{"formula": "IrRbKCsH6", "sg": "F-43m, cubic", "xc": "r2SCAN", "remark": "doubtful: the cell and its end members may not have kept one structure", "energy relative to the composition-weighted average of Cs2RbIrH6 and K2RbIrH6 in their Fm-3m forms [meV atom⁻¹]": 8.732}